Within r2SCAN+U and HSE06, W₂Ni₂CaSr₃O₁₂ (space group P1, No. 1) (remark: signs depend on the cell's orientation) is found to have a piezoelectric modulus d21 of 0.3 pC/N, a piezoelectric modulus d22 of 0.7 pC/N, a piezoelectric modulus d23 of -0.6 pC/N, a piezoelectric modulus d24 of -1.6 pC/N, a piezoelectric modulus d25 of -0.3 pC/N and a piezoelectric modulus d26 of -0.5 pC/N.
Within r2SCAN+U and HSE06, VZr₉O₂₀ (space group P1, No. 1) (remark: signs depend on the cell's orientation) is found to have a piezoelectric modulus d21 of -1.3 pC/N, a piezoelectric modulus d22 of 0.9 pC/N, a piezoelectric modulus d23 of 1.2 pC/N, a piezoelectric modulus d24 of -0.1 pC/N, a piezoelectric modulus d25 of -3.1 pC/N and a piezoelectric modulus d26 of 0.4 pC/N.
Mg₃Se₂S (space group Cc, No. 9) was studied in r2SCAN+rVV10 and r2SCAN (remark: signs depend on the cell's orientation), where its piezoelectric modulus d11 equals 4.1 pC/N, its piezoelectric modulus d12 equals -4.1 pC/N, its piezoelectric modulus d13 equals 0.0 pC/N, its piezoelectric modulus d15 equals 5.6 pC/N, its piezoelectric modulus d24 equals 5.9 pC/N and its piezoelectric modulus d26 equals -8.1 pC/N.
Hf2Se3S3 (space group Pm) was studied in r2SCAN+rVV10 and r2SCAN (remark: signs depend on the cell's orientation), where its piezoelectric modulus d11 equals 2.5 pC/N, its piezoelectric modulus d12 equals -0.1 pC/N, its piezoelectric modulus d13 equals -0.8 pC/N, its piezoelectric modulus d15 equals 1.2 pC/N, its piezoelectric modulus d24 equals 2.5 pC/N and its piezoelectric modulus d26 equals 0.0 pC/N.
LiBaB3S6 (space group Cc) was studied in DFT (r2SCAN) (remark: signs depend on the cell's orientation), where its piezoelectric modulus d11 equals 2.7 pC/N, its piezoelectric modulus d12 equals -2.9 pC/N, its piezoelectric modulus d13 equals -1.2 pC/N, its piezoelectric modulus d15 equals -3.2 pC/N, its piezoelectric modulus d24 equals 4.2 pC/N and its piezoelectric modulus d26 equals -4.5 pC/N.
Ba₃Si₆O₉N₄ (space group P3, No. 143) was studied in DFT (r2SCAN) (remark: signs depend on the cell's orientation), where its piezoelectric modulus d11 equals 0.3 pC/N, its piezoelectric modulus d14 equals 0.2 pC/N, its piezoelectric modulus d15 equals 4.2 pC/N, its piezoelectric modulus d22 equals -0.1 pC/N, its piezoelectric modulus d31 equals 0.4 pC/N and its piezoelectric modulus d33 equals -2.2 pC/N.
SeS (space group P1) was studied in r2SCAN+rVV10 and r2SCAN (remark: signs depend on the cell's orientation), where its piezoelectric modulus d31 equals 2.1 pC/N, its piezoelectric modulus d32 equals -2.4 pC/N, its piezoelectric modulus d33 equals 0.0 pC/N, its piezoelectric modulus d34 equals -5.0 pC/N, its piezoelectric modulus d35 equals -10.4 pC/N and its piezoelectric modulus d36 equals 11.1 pC/N.
Within r2SCAN+U and HSE06, NiCuP₂O₇ (space group C2, No. 5) (remark: signs depend on the cell's orientation) is found to have a piezoelectric modulus d14 of 18.7 pC/N, a piezoelectric modulus d16 of 0.6 pC/N, a piezoelectric modulus d21 of 2.0 pC/N, a piezoelectric modulus d22 of -0.7 pC/N, a piezoelectric modulus d23 of -0.2 pC/N and a piezoelectric modulus d25 of -1.4 pC/N.
MoSc₂CaO₆ (space group P1, No. 1) was studied in r2SCAN+U and HSE06 (remark: signs depend on the cell's orientation), where its piezoelectric modulus d31 equals -0.2 pC/N, its piezoelectric modulus d32 equals 1.1 pC/N, its piezoelectric modulus d33 equals -3.0 pC/N, its piezoelectric modulus d34 equals -2.3 pC/N, its piezoelectric modulus d35 equals 0.5 pC/N and its piezoelectric modulus d36 equals -2.0 pC/N.
CdMgSe₂ (space group I4̄2d, No. 122) was studied in r2SCAN+rVV10 and r2SCAN (remark: signs depend on the cell's orientation), where its piezoelectric modulus d14 equals 10.2 pC/N and its piezoelectric modulus d36 equals 9.5 pC/N.
cristobalite-type BPO₄ (space group I4̄, No. 82) was studied in DFT (r2SCAN) (remark: signs depend on the cell's orientation), where its piezoelectric modulus d14 equals 0.4 pC/N, its piezoelectric modulus d15 equals 2.3 pC/N, its piezoelectric modulus d31 equals 1.3 pC/N and its piezoelectric modulus d36 equals 4.8 pC/N.
Within r2SCAN+rVV10 and r2SCAN, C₂H₉Ag₂N₂S₃Sb (space group Pc, No. 7) (remark: signs depend on the cell's orientation) is found to have a piezoelectric modulus d31 of -0.6 pC/N, a piezoelectric modulus d32 of 1.4 pC/N, a piezoelectric modulus d33 of -6.4 pC/N and a piezoelectric modulus d35 of 1.5 pC/N.